Calculated properties

Within r²SCAN+rVV10, tetragonal SrHCl(001) with a tetragonal Pt2Si(112) overlayer (remark: this method failed a lab check: work of separation) is found to have a work of separation (WoS) of 0.36 J/m².

a film of TiIr3 on AlN(10-10) was studied in r²SCAN with HSE06 band edges (remark: this method failed its lab check), where its φBn equals 2.93 eV and its φBp equals 2.68 eV.

Within r²SCAN+rVV10, cubic SrN2O6(111) with a trigonal Ta2N(0001) overlayer (remark: this method failed a lab check: work of separation) is found to have a work of separation (WoS) of 6.78 J/m².

a tetragonal AgAlTe2(101)/tetragonal ZnSnSb2(101) stack, lattice match 2 was studied in r²SCAN+rVV10 (remark: this method missed its lab check), where its VBM of AgAlTe2 relative to ZnSnSb2 equals -0.53 eV and its CBM of AgAlTe2 relative to ZnSnSb2 equals 0.99 eV.

Fm-3m TaC(100) on Aea2 Si2CN4(100) was studied in r²SCAN+rVV10 with HSE06 band edges (remark: this method failed a lab check: a barrier's change between two metals on one substrate), where its φBn equals 2.76 eV and its φBp equals 3.01 eV.

CdS/Hg0.375Mg0.625S0.9375Te0.0625 on CdS(001) was studied in HSE06 with spin–orbit coupling, where its CBM of Hg0.375Mg0.625S0.9375Te0.0625 relative to CdS equals 0.137 eV, its VBM of CdS relative to Hg0.375Mg0.625S0.9375Te0.0625 equals -0.207 eV, its calculated bandgap of CdS equals 2.109 eV and its calculated bandgap of Hg0.375Mg0.625S0.9375Te0.0625 equals 2.038 eV.

Within r²SCAN+rVV10, hexagonal InGaO3(10-10) with a hexagonal Hf(10-11) overlayer (remark: this method failed a lab check: work of separation) is found to have a work of separation (WoS) of 4.57 J/m².

a SiGe (Ge content 37.5%)/SiGe (Ge content 12.5%) heterostructure, strained to Si (110) was studied in HSE06 with spin–orbit coupling, where its CBM of Si0.875Ge0.125 relative to Si0.625Ge0.375 equals -0.049 eV, its VBM of Si0.625Ge0.375 relative to Si0.875Ge0.125 equals 0.270 eV, its calculated bandgap of Si0.625Ge0.375 equals 0.795 eV and its calculated bandgap of Si0.875Ge0.125 equals 1.016 eV.

Within r²SCAN+rVV10 with HSE06 band edges, Ag(111) in contact with Li2O(111) is found to have a φBn of 4.94 eV.

an a-SiO2/largely crystalline HfO2 stack with a dipole layer of 75% Al/25% Eu oxide was studied in r²SCAN (remark: a learned potential made the glass), where its threshold-voltage change (ΔVTH) equals 0.061 V, its extra thickness equals 2.113 Å and its formation energy per cation from the crystalline oxide equals 0.254 eV.

Within HSE06 with spin–orbit coupling, a GaP/InAlP (In content 37.5%) heterostructure, strained to GaP (001) is found to have a CBM of In0.375Al0.625P relative to GaP of -0.463 eV, a VBM of GaP relative to In0.375Al0.625P of 0.190 eV, a calculated bandgap of GaP of 2.218 eV and a calculated bandgap of In0.375Al0.625P of 1.945 eV.

amorphous HfO2 with a crystalline VAlC2 metal gate was studied in r²SCAN (remark: a learned potential made the glass; this method failed its lab check), where its Φm,eff equals 3.635 eV.

Within r²SCAN+rVV10, PtSe2 monolayer supported on Al(110) is found to have an unrelaxed interfacial cleavage energy of 0.871 J/m², an interface distance d of 2.367 Å, a contact work function of 4.103 eV and a sheet-induced vacuum level shift of 0.726 eV.

Within r²SCAN+rVV10 with HSE06 band edges, tetragonal FeSn2(100) on rhombohedral RbTbSe2(10-11) (remark: this method failed a lab check: a barrier's change between two metals on one substrate; 4f levels left out) is found to have a φBn of 0.67 eV and a φBp of 1.87 eV.

Within r²SCAN, a film of Hf on CdTe(110) is found to have an areal energy density of the interface of 0.35 J/m².

a tetragonal BaTe3(100)/hexagonal SrIn2P2(10-10) stack was studied in r²SCAN+rVV10 with HSE06 band edges, where its VBM of BaTe3 relative to SrIn2P2 equals -1.41 eV and its CBM of BaTe3 relative to SrIn2P2 equals -1.03 eV.